Computed values

Formula & Symmetry & System & Theory & Remark & Result & measured \\
\hline
WMoTe4 & P-6m2 & neutral Te vacancy (next to 3 W), 24-atom cell, from the pure elements & rVV10 & - & defect formation enthalpy ΔH$_f$ 2.7 eV & - \\
(11$\bar{2}$0) Cd$_2$HgS$_2$Se surface & P3m1 & 8.5 Å thick film & HSE06 hybrid DFT & - & electron affinity χ 4.3 eV & - \\
AlGaInSb$_3$ & Pm & - & r2SCAN meta-GGA & - & average electron effective mass 0.04 m0 & - \\
KGaF4 & I-4m2 & (100) surface, 14.9 Å film & DFT-LDA & doubtful: it includes the strain energy of another functional's geometry & surface energy γ 0.1 J m-2 & - \\
AlB2-type B$_2$Zr & P6/mmm & oxygen-on-boron substitution (OB), substituted fraction x = 1/16 & SevenNet-0 (machine-learned potential) & - & energy of substitution 0.4 eV & - \\
(010) C54 Ge$_2$Ti surface & - & 10.7 Å thick film & DFT (PBEsol) & - & average nearest-neighbor distance 2.596 Å; slab thickness between the outermost nuclei 9.744 Å; min. internuclear distance 2.552 Å & - \\
InN$_5$Sc$_3$Y & Cm & - & DFT-LDA & - & computed band-gap energy 0.6 eV & - \\
PtSe$_2$ & - & antimony-on-platinum substitution (SbPt) in a sheet, substituted fraction x = 1/12 & DFT (PBEsol) & doubtful: a missing or small moment may come from starting with too little spin, or none & electron work function 4.6 eV & - \\
(11$\bar{2}$0) BiMg surface & P$\bar{6}$m2 & 9.1 Å thick film & DFT-LDA & - & electron work function 3.7 eV & - \\
layered lithium cobalt oxide & - & - & DFT (PBEsol) & - & unit-cell parameter a 2.815 Å; lattice constant c 13.80 Å & a = 2.816, c = 14.08 Å (HT-LCO, layered) \\
Al$_3$O$_6$Sc & R3 & neutral aluminum monovacancy (VAl) (site 2 of 3), 40 atoms per supercell & DFT (PBE) & - & net magnetic moment of the simulation cell (spin only) 3 Bohr magnetons; maximum local spin moment 0.301 Bohr magnetons & - \\
MoSTe & - & bismuth-on-tellurium substitution (BiTe) in a sheet, substituted fraction x = 1/12 & r2SCAN meta-GGA & doubtful & electron work function 5.8 eV & - \\